Calculated properties

| formula | symmetry | theory | result |
|---|---|---|---|
| Cu4 Ni1 Zn15 | P4/mmm, no. 123 | DFT (r2SCAN) | abs. cross section per particle volume (small sphere in water, 400–700 nm) 12 μm²/μm³; abs. cross section per particle volume (small sphere in water, 700–1350 nm) 2.9 μm²/μm³ |
| AuCr2Te4 | Fd-3m | r²SCAN+rVV10 | ⟨V<sub>Bader</sub>⟩(Au) 28.0 Å3; ⟨V<sub>Bader</sub>⟩(Cr) 12.3 Å3; ⟨V<sub>Bader</sub>⟩(Te) 32.7 Å3 |
| Ca8 Fe5 O24 W3 | P-1, no. 2 | r²SCAN+U | net spin moment with SOC 13.99 μB per formula unit |
| Ba2 O6 Ru1 Sr1 | I4/m, no. 87 | hybrid DFT (HSE06) | calculated VBM–CBM gap 0.6 eV |